Q: What does PBEsol give for LiTl2AlF6 [Fm-3m] (remark: doubtful)?
A: The hole eff. mass (directional harmonic avg.) is 0.994 m_0.

Q: What does MACE-MPA-0 (machine-learned potential) give for tetragonal Ca3Ag2Ga [P4/mmm, #123]?
A: The mean atomic volume is 25.5 Å³ per atom.